DFT results

At the hybrid DFT (HSE06) level, an N atom (bonded to 3 Si at 1.74 to 1.87 Å; 3.5 Å from the defect's centre; 3.7 Å into the amorphous Si3N4 from the interface at the Ga face (0001) of GaN) at an N vacancy (charge -1; 5.3 Å into the amorphous Si3N4 from the interface at the N face (000-1) of GaN) in a stack of Si3N4 on the polar faces of GaN (remark: one small model of the interface) shows a q_IAO(N) in the ground state of -1.09 e.